{"compound": "monoclinic AgPbAsS₃", "space_group": "P2₁/c, monoclinic", "method": "HSE06", "computed smallest direct gap [eV]": 2.061}